Cl-substituted Σ5 (310)[001] STGB (Ru site) of CsCl-type RuAl, 1.18 at/nm² of solute by RPBE (remark: not checked against measurements) => energy of segregation from the same kind of site in bulk RuAl to the most stable site (negative if bound) -1.58 eV